DFT results

In6AlAs6P (R3m), -3% biaxial strain in the (0001) plane; GGA-PBEsol (remark: doubtful: the gap is so narrow that the bands may be crossed or inverted); calculated smallest direct gap: 0.056 eV